crystal & space group & method & volume [Å³ per atom] \\
\hline
double perovskite Y2CoMnO6 & - & r2SCAN+U & 11.0 \\
BaMg11Au & C2/m & DFT-r2SCAN & 24.1 \\